First-principles data

At the rev-vdW-DF2 level, the surface reaction CH₂CHCHCH₂O* + O* ⟶ CH₂CHCHCHO* + OH* on the Rh(111) slab (remark: this method missed its lab check; a lower path, on which other bonds change too, may exist; only an estimate, as no saddle converged) shows a transition-state energy relative to the separately adsorbed reactants of 1.22 eV.
According to HSE06 (partly with r2SCAN force constants) + T-matrix and Boltzmann transport, the N_O defect in MgO (defect density 1e20 cm-3, +1 charge state, 2 unpaired spins, electron-phonon scattering not included) (remark: the same calculation in r2SCAN missed its lab check on dopants that give free carriers; the defect's scattering is probably a little low; leaves out scattering by the defect's spin or reorientation) has a mean defect scattering rate of 2 THz phonons of 3.0 ns⁻¹, a mean defect scattering rate of 3 THz phonons of 16 ns⁻¹, a mean defect scattering rate of 4 THz phonons of 48 ns⁻¹, a mean defect scattering rate of 6 THz phonons of 110 ns⁻¹, a mean defect scattering rate of 8 THz phonons of 140 ns⁻¹ and a mean defect scattering rate of 12 THz phonons of 130 ns⁻¹.
At the B2GP-PLYP-D3(BJ)//ωB97X-D3(BJ) level, the gas-phase dissociation Si(allyl)H3 → Si(allyl)H2 + H (remark: not checked against measurements) shows a bond dissociation energy (BDE) at 0 K of 3.95 eV.
At the scalar-relativistic r2SCAN level, the aluminum–silver neutral-atom pair in isolation (lowest electronic state found, interaction energy divided by the bare nuclear Coulomb repulsion) (remark: not checked against measurements) shows a screening function at an interatomic distance of 1.1 Å of 0.00783, a screening function at an interatomic distance of 1.2 Å of 0.00535, a screening function at an interatomic distance of 1.3 Å of 0.00365, a screening function at an interatomic distance of 1.4 Å of 0.00248, a screening function at an interatomic distance of 1.5 Å of 0.00163 and a screening function at an interatomic distance of 1.6 Å of 0.00101.
At the PBEsol on rescaled r2SCAN geometries level, a self-supporting film (orientation (100), thickness 0.89 nm) of cubic Cu (space group Fm3̄m, No. 225) (5 ML thick) (remark: this method missed its lab check on elements' work functions) shows a Φ of 4.59 eV.
According to B2GP-PLYP-D3(BJ)//ωB97X-D3(BJ), the reaction ReCl₃(g) + e⁻ → ReCl₂⁺(g) + Cl⁻(g) + e⁻ (remark: not checked against measurements) has a thermodynamic threshold energy at 0 K of 8.63 eV.
According to r2SCAN + T-matrix and Boltzmann transport, Sn on As's site in cubic BAs (space group F-43m) (charge -1, no free-carrier scattering, 1e20 defects/cm³) (remark: this method missed its lab check on dopants that give free carriers) has a κL (300 K, boundary MFP 20 nm) of 19.9 W/mK, a κL (300 K, boundary MFP 100 nm) of 56.8 W/mK and a κL (300 K, boundary MFP 1000 nm) of 119 W/mK.
According to r2SCAN molecular dynamics, one impact of a neutral 8 eV He atom on clean W(100) (incident along the normal, on a line that passes 1.18 Å from W at the top and 1.37 Å from W 1.5 Å below the top, slab at 0 K) (remark: not checked against measurements; one trajectory, not a mean) has a number of broken bonds remaining in the slab of 0.00.
At the LAK on r2SCAN geometries level, an O atom (bonded to 2 In and 1 Ga; 3.00 Å from the defect) at an O vacancy holding one H (charge +1; as H on metal; the missing O was bonded to 1 In and 2 Ga; nearest metals In at 1.9 Å, Ga at 2.4 Å, Ga at 2.7 Å, Zn at 3.2 Å and Zn at 3.3 Å) in amorphous oxide with a metal composition of In:Ga:Zn = 2:1:1 (remark: such values missed their lab check; a learned potential made the glass) shows a nuclear quadrupole coupling constant C_Q of ¹⁷O of 5.60 MHz.
At the HSE06 on r2SCAN geometries level, an In atom (bonded to 6 O; 4.00 Å from the defect) at an O vacancy (charge 0; the missing O was bonded to 3 In and 1 Zn; nearest metals In at 1.7 Å, In at 2.1 Å, Zn at 2.3 Å, In at 2.4 Å and Zn at 3.3 Å) in amorphous oxide with a metal composition of In:Ga:Zn = 4:1:1 (remark: such values missed their lab check, which had only other elements; a learned potential made the glass; it may ionize in a larger cell) shows a ¹¹⁵In nuclear quadrupole coupling constant (C_Q) of 216 MHz.
At the LAK level, NbGe2 (space group P6222) (r2SCAN structure) shows a mean Fermi velocity vF of 4.27 ×10⁵ m/s.
At the optB88-vdW//rev-vdW-DF2 level, the reaction Zr(N(CH3)2)* → Zr(CH3NCH2)* + H* on Si-terminated ZrSi2(021) (axes c < a < b) (remark: the same calculation in rev-vdW-DF2 missed its lab check; the barrier may be too low, as DFT didn't follow the whole path) shows an activation barrier relative to the adsorbed reactant of 0.98 eV.
According to HSE06 ΔSCF on r2SCAN geometries, Va_In–Hf_In in bixbyite In₂O₃ (space group Ia3̄, No. 206) (charge -2, on the In site with 6 O at 2.18 Å and the In site with 6 O at 2.13 to 2.23 Å, atom: O with 1 Hf at 2.05 Å and 2 In at 2.07 to 2.11 Å, 2.1 Å from the defect) (remark: such values missed their lab check) has a ΔEB(O 1s) relative to the perfect crystal of -1.03 eV.
According to HSE06, O on N's site next to a vacancy of N in β-Si3N4 (space group P63/m) (charge -1, spin 1/2, on the N site with 3 Si at a mean 1.73 Å and the N site with 3 Si at a mean 1.74 Å, about Cs symmetry, nucleus: O with 2 Si at 1.64 to 1.65 Å, part of the defect, 2.77 Å from the atom with the most spin) has a ¹⁷O principal hyperfine coupling constant (smallest in magnitude) of -21.1 MHz, an intermediate-magnitude principal value of the ¹⁷O hyperfine tensor of -21.2 MHz, a ¹⁷O principal hyperfine coupling constant (largest in magnitude) of -27.3 MHz and an A_iso^core(¹⁷O) of 1.15 MHz.
According to PBEsol on rescaled r2SCAN geometries, a self-supporting film (orientation (110), thickness 0.21 nm) of cubic RhAl (space group Pm3̄m, No. 221) (1 ML, T = 300 K, I ∥ [001]) (remark: not checked against measurements) has a ballistic conductance normalised to width of 4.00 G₀/nm, a ballistic conductance per unit area of 1.48 ×10¹⁵ S/m², a conductance per unit cross section relative to bulk in the ballistic limit of 3.06, a σ/σ_bulk in the constant relaxation time approximation with τ = τ_bulk of 1.68 and a percentage of ballistic conductance carried by majority-spin electrons of 25 %.
According to r2SCAN+rVV10, HfO₂ with the monoclinic P21/c structure, Al acceptors on 6.25% of the cation sublattice, O-site vacancies (1.56%) providing charge compensation (epitaxially strained to the (001) plane of the polar phase at +1% biaxial strain, in its own lowest-energy orientation, single Hf₃₀Al₂O₆₃ SQS) has an average Bader charge per Al atom of 2.59 e, an average Bader charge per Hf atom of 2.72 e and an average Bader charge per O atom of -1.38 e.
At the r2SCAN+rVV10 level, the reaction O-[C3H9Si]* + HfCl4 → O-HfCl3* + [C3H9Si]Cl at a full inhibitor layer of (dimethylamino)trimethylsilane (bound by SiMe3(NMe2) + H* → SiC3H9* + C2H7N; 3.0 per nm²) on hydroxylated monoclinic ZrO2(-111), with 4.5 bridging OH per nm² (1.33 nm² cell) shows an atoms-in-molecules (AIM) charge of the reacting O atom at the transition state of -1.38 e, an atoms-in-molecules (AIM) charge of the reacting Si atom at the transition state of 2.94 e, an atoms-in-molecules (AIM) charge of the reacting Hf atom at the transition state of 2.53 e and an atoms-in-molecules (AIM) charge of the reacting Cl atom at the transition state of -0.71 e.
At the ωB97X-D3(BJ) level, a gas-phase ligand-exchange intermediate (reactants IrF₆ + BH₃, products IrHF₅ + BH₂F) (quartet, whose only reacting bonds are the old Ir-F and the new B-F) shows a d(B–F) for the bond formed by the reaction of 1.56 Å and a Mayer bond order (MBO) of the B–F bond created during the reaction of 0.63.
According to r2SCAN, an O atom (bonded to 3 In and 1 Ga; 2.63 Å from the defect) at an O vacancy holding one H (charge -1; as H on metal; the missing O was bonded to 1 In, 1 Ga and 1 Zn; nearest metals In at 1.8 Å, Zn at 1.9 Å, Ga at 2.1 Å, In at 2.7 Å and In at 3.5 Å) in amorphous InGaZnO₄ (remark: such values missed their lab check; a learned potential made the glass; it may ionize in a larger cell; metals trap two of the electrons, and in HSE06 such forms are almost never as stable as charge +1) has a nuclear quadrupole coupling constant C_Q of ¹⁷O of 3.03 MHz and an EFG tensor asymmetry of 0.76.
According to RPBE//rev-vdW-DF2, the reaction Ru(C6H6)(chd)* → Ru(cyclo[CCHCHCHCHCH])(chd)* + H* on Ru(0001) precovered with 7.5 H per nm² (1.59 nm² cell, chd: 1,3-cyclohexadiene) has a transition-state energy relative to that on the clean surface, both referenced to the gas phase of 0.24 eV.
According to harmonic transition-state theory on rev-vdW-DF2, the reaction AlFI* → AlF* + I* on Al/Co-terminated CoAl(110) (remark: this method missed its lab check on barriers; a bond is so stretched that an adsorbate may be little more than its pieces) has a log10 of the forward rate constant in s⁻¹ at 200 °C of 10.7, a log10 of the forward rate constant in s⁻¹ at 300 °C of 11.0 and a log10 of the forward rate constant in s⁻¹ at 400 °C of 11.3.
At the HSE06 (partly with r2SCAN force constants) + T-matrix and Boltzmann transport level, the Be_B defect in zinc-blende BP (space group F4̄3m, No. 216) (charge state -1, free-carrier scattering neglected) (remark: the same calculation in r2SCAN missed its lab check on dopants that give free carriers) shows a 300 K lattice thermal conductivity at a defect density of 1E17 cm-3 of 535 W/mK, a lattice component of the thermal conductivity at 300 K with 1 × 10¹⁸ defects per cm³ of 532 W/mK, a kL (300 K, defect conc. 1e19 cm⁻³) of 505 W/mK, a phonon thermal conductivity at 300 K and a defect density of 1 × 10²⁰ cm⁻³ of 375 W/mK and a κ_lat(300 K) at a defect concentration of 1×10²¹ cm⁻³ of 175 W/mK.
At the optB88-vdW//rev-vdW-DF2 level, CH₃CH₂OH adsorbed on Ir(111) already carrying 11.6 F adatoms per square nanometre (A = 1.03 nm²) (remark: the same calculation in rev-vdW-DF2 missed its lab check on clean surfaces) shows an adsorption energy ΔE_ads (exothermic negative) of -2.25 eV and an adsorption energy difference from the bare surface (positive if weaker) of -1.42 eV.
According to CCSD(T)//PBE0-D3(BJ), the gas-phase reaction CoCl2(NMe3) → CoCl2 + NMe3 has a bond dissociation enthalpy at 298 K of 138.4 kJ/mol.
At the HSE06 level, the Ti_Y defect in rhombohedral YOF (space group R3̄m, No. 166) shows a dNN(Ti–O) at q = +1 of 1.85 Å, a magnitude of the Ti displacement from its lattice site for defect charge +1 of 0.51 Å, a dNN(Ti–O) at q = -1 of 2.25 Å and a magnitude of the Ti displacement from its lattice site for defect charge -1 of 0.06 Å.
At the ωB97M-V//ωB97X-D3(BJ) level, the gas-phase protolysis Ir(acac)(CO)2 + CH3OH → Ir(CH3O)(CO)2 + Hacac (Hacac: acetylacetone (enol), acac: acetylacetonate) (remark: this method missed its lab check on activation energies; the saddle lies below the separated products) shows a H(TS) − H(separated reactants) at 298 K on the singlet (S = 0) surface of 69.3 kJ/mol.
According to RPBE, near-interface V_S, amorphous HfO₂ on 1L MoS₂ (1.5 Å into the monolayer MoS2 from interface 1, total charge 0, reaction: the S vacancy + H2 → 2 H on its cations) (remark: one path at one site in one model; not checked against measurements) has a relative energy of the initial state (zero: separated neutral site and H₂ gas molecule) of 0.60 eV, a transition-state energy relative to the isolated neutral site and gas-phase H₂ of 0.99 eV and an energy of the final state with respect to the neutral site plus free H₂ of 0.20 eV.
At the DLPNO-CCSD(T)/CBS//B3LYP-D4 plus ωB97M-V/SMD solvation level, the aqueous cleavage of the Si-Cl bond of Si(OSiH3)(OH)2-Cl (a cluster model of SiO2 with leftover Cl) by HF (explicit solvation by 3 further H2O, 1 mol dm⁻³ etchant, by an associative mechanism) (remark: this method missed its lab check; the change with temperature is unreliable) shows a log10 of the reaction rate per bond in 1/s from the Eyring equation at 80 °C with 1 M etchant of 3.3.
According to r2SCAN, a free-standing 0.64 nm thick (110) film of IrAl (space group Pm-3m) (3 atomic layers, with 7.9 N atoms/nm² adsorbed in an ordered layer on the top face, 300 K, current along [001], by projection on atomic spheres) (remark: the adsorbed layer is unstable against desorbing as molecules) has a ballistic conductance fraction on the N adatoms of 12.3 %, a relative contribution of atomic layer 1 from the top (aluminum and iridium) to the ballistic conductance of 35.8 %, a relative contribution of atomic layer 2 from the top (aluminum and iridium) to the ballistic conductance of 23.0 % and a relative contribution of atomic layer 3 from the top (aluminum and iridium) to the ballistic conductance of 28.9 %.
According to scalar-relativistic Hartree-Fock, the chlorine–xenon neutral-atom pair in isolation (pair energy minus the sum of the isolated-atom energies, lowest state found) (remark: not checked against measurements) has a potential energy of interaction with the atoms 1.2 Å apart of 87.96 eV, a potential energy of interaction with the atoms 1.3 Å apart of 60.56 eV, a potential energy of interaction with the atoms 1.4 Å apart of 41.77 eV, a potential energy of interaction with the atoms 1.5 Å apart of 29.12 eV, a potential energy of interaction with the atoms 1.6 Å apart of 20.64 eV and a potential energy of interaction with the atoms 1.8 Å apart of 10.66 eV.
At the r2SCAN+rVV10 level, Sr dopant on the Zr site at the 180° (010) domain wall in orthorhombic Pca2_1 ZrO₂ (tetragonal motif maintained across the boundary, polar layers not offset, defect with charge -2 at (0, 0, 0) in the paraelectric parent cell, 54 Å² of boundary per defect) (remark: not checked against measurements; the periodic cell distorts the wall's potential step; the wall slides freely from some places; uncorrected for its images' field, which can attract the wall) shows an E_bind (defect–wall, positive when attractive) of 0.183 eV.
According to harmonic transition-state theory on RPBE//rev-vdW-DF2, the surface reaction SiBr₂N(CH₃)₂(a) → SiBrN(CH₃)₂(a) + Br(a) on the Si termination of hexagonal MoSi₂(101̄1) has a log10 of the forward rate constant in s⁻¹ at 200 °C of 11.0, a log10 of the forward rate constant in s⁻¹ at 300 °C of 11.3 and a log10 of the forward rate constant in s⁻¹ at 400 °C of 11.5.